First-principles data

r²SCAN gives V₂Nb₃Te₄ in Cm, monoclinic an atomic volume of 21.4 Å^3/atom.